Calculated properties

formula & symmetry & system & method & density of states within about 0.4 eV of the Fermi level [states/eV per atom] \\
\hline
ordered Sc3AsTe1.5Se0.5 & C2/m & neutral Se antisite on the As site, 36-atom supercell & r2SCAN+SOC & 0.519 \\
Cu8CaAs4 & I4/m & neutral interstitial Cu, 26-atom supercell & r²SCAN & 0.262 \\